With DFT (r2SCAN), we obtain for CNSb2Sc4 (P-3m1) an EFG Vzz (C) of 0.51 ×10²¹ V/m², an EFG asymmetry parameter η at the C site of 0.00, an EFG Vzz (Sb) of -31.0 ×10²¹ V/m², an EFG asymmetry parameter η at the Sb site of 0.00, an absolute value of the nuclear quadrupole coupling constant of antimony of 407 MHz and a highest nuclear quadrupole resonance frequency of antimony of 122 MHz.
With DFT (r2SCAN), we obtain for O3RuSr (R-3c) a 400–700 nm absorption cross section per volume of a sphere in water in the small-particle limit of 12 μm²/μm³ and a 700–1350 nm absorption cross section per volume of a sphere in water in the small-particle limit of 18 μm²/μm³.